Simulation summary

Task: estimate the r2SCAN meta-GGA result for tetragonal AgGaS4Si (space group I-4, no. 82).
Answer: net magnetic moment μ 0.00 Bohr magnetons per atom

Task: estimate the r2SCAN+rVV10 result for hexagonal Mg2SnTe3 (space group P63/mmc, no. 194).
Answer: net magnetic moment μ 0.00 Bohr magnetons per atom

Task: estimate the r2SCAN meta-GGA result for tetragonal Be2Ni3 (space group I4/mmm, no. 139) (remark: the magnetic order is undecided).
Answer: net magnetic moment μ 0.14 Bohr magnetons per atom

Q: What does r2SCAN+rVV10 give for monoclinic GaSe (space group C2/c, no. 15)?
A: The net magnetic moment μ is 0.00 Bohr magnetons per atom.